Crystal & Case & Theory & Remark & Energy of the transition state relative to the neutral passivated site alone and a hole at the valence edge of Si [eV] & Energy of the final state relative to the neutral passivated site alone and a hole at the valence edge of Si [eV] \\
\hline
a Si dangling bond (backed by two Si and one O) near the interface of HfSiO4 on Si(001) & 0.7 Å into the Si from interface 1, the upper (001) face of Si against HfSiO4, total charge +1, reaction: Si-H → bare Si + H in a nearby bond & r2SCAN & one path at one site in one model; the same calculation in HSE06 missed its lab check & 2.57 & 1.77 \\
SiO$_2$/Si(001) interface (model 2) & Si dangling bond (backed by three Si, a centre of the Pb family) near the interface, 1.1 Å into the Si from interface 1, total charge +1, reaction: Si-H → bare Si + H in a nearby bond & HISS & one path at one site in one model; the same calculation in HSE06 missed its lab check & 2.36 & 1.51 \\